When a surface Al atom (bonded to 9 Al, and to F of the adsorbate; 0.2 Å above the adsorbate-free surface's top heavy atom; one of 2 alike) beside the adsorbed product of the step WF5* → WF4* + F* (earlier: WF6 dissociates at its bond to F) on bare Al(111) (coverage 0.91 per nm²) is calculated with RPBE ΔSCF on r²SCAN+rVV10 geometries (remark: its lab check passed, but had no case like this; not fully relaxed in its magnetic state; may be in another magnetic state; the product may have lower forms), the BE(Al 2p3/2) relative to the Fermi edge with single-line experimental calibration is 73.28 eV and the ΔBE(Al 2p3/2) vs. the substrate peak is 0.64 eV.

We ran r²SCAN ΔSCF on r²SCAN+rVV10 geometries on a surface Al atom (bonded to F and 3 N; 1.7 Å below the adsorbate-free surface's top heavy atom) beside intact adsorbed SiH4 on AlN(0001) with 3/4 ML of F (1 ML = one per top-layer Al atom) (θ = 1.00 nm⁻²) (remark: its lab check passed, but had no case like this; the slab has an unscreened polarization field; the slab's own field lowers the top's lines by roughly 0.55 eV against the substrate's; its calibration, in a metal, may not carry over; a bond of the surface opens) and found that its Al 2p3/2 core-level binding energy (CLBE, from the surface's pre-adsorption vacuum level, aligned to one measured peak) is 79.73 eV.

We ran HSE06 ΔSCF on r²SCAN+rVV10 geometries on an Al atom (in C4H10AlO; bonded to O and C, and to 2 O of the surface) of the adsorbed product of the step O-H* + AlMe2(OiPr) → O-AlMe(OiPr)* + CH4 on hydroxylated monoclinic HfO2(-111), with 2.3 terminal OH, 2.3 bridging OH and 2.3 H2O per nm² (coverage 0.76 per nm²) (remark: its lab check passed, but had no case like this; its calibration, in a metal, may not carry over; the product may have lower forms) and found that its Al 2p3/2 core-level binding energy (CLBE, from the surface's pre-adsorption vacuum level, aligned to one measured peak) is 78.81 eV.

We ran r²SCAN ΔSCF on r²SCAN+rVV10 geometries on an Al atom (in AlBr; bonded to Br, and to 3 O of the surface) of the adsorbed product of the step O-H* + O-AlBr2* → (O)2AlBr* + HBr (earlier: AlBr3 monomer binds at O-H and loses Br as HBr) on hydroxylated alpha-phase Al2O3 (0001) with 15.3 × 10¹⁴ bridging OH groups per cm² (θ = 0.73 nm⁻²) (remark: its lab check passed, but had no case like this; its calibration, in a metal, may not carry over; the product may have lower forms) and found that its Al 2p3/2 core-level binding energy (CLBE, from the surface's pre-adsorption vacuum level, aligned to one measured peak) is 77.88 eV.